First-principles data

Within DFT-HSE06, Cs2IrI2Br4 in I4/mmm is found to have a calculated bandgap of 0.00 eV.